Computed values

Cs5AuO2Te in P4/mmm; PBEsol; bulk modulus B_0 21 GPa
kesterite-type copper zinc germanium selenide; LDA; bulk modulus B_0 75 GPa
magnesium tin tungsten oxide MgSn2WO6 in R3; PET-OMat-S (machine-learned potential) (remark: doubtful); bulk modulus B_0 75 GPa
LaYCu2Ga6 intermetallic in Amm2; PBEsol; bulk modulus B_0 92 GPa
cesium yttrium thallium telluride CsY2TlTe4 in P-6m2; rVV10+SOC; bulk modulus B_0 32 GPa
Sn3SbO4F3 in R3; PBEsol; bulk modulus B_0 16 GPa
CsZnBiF6 in P312; PET-MAD-S 1.6 (machine-learned potential); bulk modulus B_0 29 GPa
ordered In0.5Al1.5O3 in R-3; PET-MAD-S 1.6 (machine-learned potential); bulk modulus B_0 195 GPa
VNi intermetallic in P4/mmm; PBEsol; bulk modulus B_0 227 GPa
Zr2TiGa intermetallic in P4/mmm; SevenNet-l3i5 (machine-learned potential); bulk modulus B_0 106 GPa
Na3LiCl3Br in P4/mmm; PBEsol; bulk modulus B_0 26 GPa
Cd3Be3Se5Te in P3m1; PET-MAD-S 1.6 (machine-learned potential); bulk modulus B_0 54 GPa
tantalum tungsten silicide TaW3Si8 in Pmmm; HSE06; bulk modulus B_0 229 GPa
AgIn2AsSe2 in I-4m2; optB88-vdW; bulk modulus B_0 46 GPa
ordered TiS1.5Te0.5 in P3m1; HSE06+D3(BJ); bulk modulus B_0 48 GPa
NiLi3 intermetallic in P4/mmm; PBEsol; bulk modulus B_0 31 GPa